Q: What does ωB97M-V/SMD//B3LYP-D4 give for Si–Ge bond cleavage in Si(GeH3)F2-GeH3 (a cluster model of SiGe) by F⁻ in aqueous solution (3 further explicit waters, etchant at 1 mol/L, associative path) (remark: this method missed its lab check; the change with temperature is unreliable; ωB97M-V's barriers for Ge and SiGe are far above those from measured etch rates)?
A: The free energy of activation ΔG_act (80 °C, max. rise from reactants or any prior minimum) is 43.4 kJ/mol and the log10 k (Eyring, per bond, k in s⁻¹, 80 °C, 1 M etchant) is 6.5.

Task: estimate the PBEsol ΔSCF on r2SCAN+rVV10 geometries result for a C atom (in CH3; bonded to 3 H, and to Ru of the surface; one of 2 alike) of reacted InMe3 (split into CH3In (on Ru) and 2 × CH3 (on Ru)) on Ru(0001) slab with an ordered (2×2) overlayer of O adatoms in threefold hcp positions (¼ monolayer) (coverage 0.99 per nm²) (remark: its lab check passed, but had no case like this; other products may be lower).
Answer: C 1s BE (vs. EF, one-point calibration to experiment) 282.70 eV

Q: What does ωB97M-V/C-PCM//B3LYP-D4 give for the silicon nitride wet-etch step in which aqueous H3O⁺ breaks the Si-N bond of the model cluster Si(NH2)2(OH)-NHSiH3 by acid hydrolysis (3 further explicit waters, etchant at 1 mol/L, associative path) (remark: this method missed its lab check; the change with temperature is unreliable; probably overstates the barrier, as another protonated group would leave first; ωB97M-V's Si-N barriers are far below those from measured etch rates)?
A: The log10 k (Eyring, per bond, k in s⁻¹, 80 °C, 1 M etchant) is 4.3 and the log10 k (Eyring, per bond, k in s⁻¹, 160 °C, 1 M etchant) is 5.6.

Task: estimate the HSE06 on r2SCAN geometries result for an O atom (bonded to 3 In and 1 Zn; to 3 In without the defect; 2.36 Å from the defect) at an O vacancy (charge +2; the missing O was bonded to 2 In, 1 Ga and 1 Zn; nearest metals Zn at 1.9 Å, Ga at 2.0 Å, In at 2.4 Å, In at 2.6 Å and Ga at 3.3 Å) in amorphous In-Ga-Zn oxide (In:Ga:Zn = 2:1:2) (remark: such values missed their lab check; a learned potential made the glass).
Answer: ¹⁷O QCC (C_Q) 2.75 MHz